Calculated properties

At the r2SCANh level, GaLuRbCsO$_4$ (space group I$\bar{4}$) shows an energy of formation of -2.42 eV per atom.

According to PBEsol, Cu$_3$Nb$_4$ZrSc (space group P4/nmm) has a logarithmic mean energy of the phonons that couple of 14.0 meV, a London penetration depth without defects of 61 nm, a coherence length without defects of 24 nm, a spread of the superconducting gap over the Fermi surface of 76 % and a product of λ and the phonons' mean square energy of 295 meV².

According to r2SCAN+rVV10, Cd2AsI (space group P3m1) has a volume of 33.0 Å³ per atom.

At the HSE06 level, SnAl$_2$ZnN$_4$ (space group P$\bar{4}$2m) shows a complexity factor of the holes in HSE06 of 2.9, a hole mass in HSE06, in the lightest direction of 0.99 mₑ, a hole mass in HSE06, in the heaviest direction of 1.29 mₑ, a least vertical distance from the holes' band to the next, near its edge, in HSE06 of 0.01 eV, an assured complexity factor of the holes in HSE06 of 2.9 and an assured density-of-states mass of the holes in HSE06 of 2.16 mₑ.